Simulation summary

Q: What does a mean-field microkinetic model on rev-vdW-DF2 (worse than guessing on published processes) give for thermal ALD of NiSi on Ni/Si-terminated NiSi(010) (axes b < a < c) from Ni(iPr-amd)2, then SiH3N(CH3)2 (doses: 10 Pa for 2 s then 100 Pa for 10 s, with 5 s purges, iPr-amd: N,N'-diisopropylacetamidinate) (remark: this model missed its lab check; growth from the precursor alone may be false; the precursor already loosens a ligand as it lands; the model has no sink for the precursor's carbon, so any that stays limits growth; no growth of NiSi, with solid C favoured; that may be false, as this functional puts deposition too far uphill)?
A: The net Ni growth per cycle at 200 °C is 0.00 atoms/nm² and the net Si growth per cycle at 200 °C is 0.00 atoms/nm².

Q: What does a mean-field microkinetic model on r2SCAN+rVV10//rev-vdW-DF2 (worse than guessing on published processes) give for thermal ALD of Ni on Ni(111) from Ni(tmeda)Cl2, then O2, then NH3 (doses: 10 Pa for 2 s then 100 Pa for 10 s then 100 Pa for 10 s, with 5 s purges, tmeda: tetramethylethylenediamine) (remark: this model missed its lab check; the model has no sink for the precursor's carbon, so any that stays limits growth; the precursor may be bound too weakly, as this method favours another spin; saturation is unsure, as dense layers rebuild the surface; no growth of Ni, with solid NiO favoured; that may be false, as this functional puts deposition too far uphill)?
A: The net Ni growth per cycle at 100 °C is 0.00 atoms/nm².